According to r2SCAN+rVV10, a substrate-free ZrO2 film with a thickness of 8 cation layers, cut parallel to the (011) plane of the polar Pca21 crystal (polar axis c, bare) (remark: not checked against measurements; includes the effect of the field from its faces' net charge; it may have no barrier to the lower form; only metastable) has an excess stress per surface in the direction of the 5.27 Å cell edge (positive values tensile) of -2.11 N/m, an excess in-plane normal force per unit width per face perpendicular to the 5.27 Å cell edge (positive in tension) of 1.98 N/m and an absolute excess shear stress per surface along the 5.27 Å lattice vector of 2.08 N/m.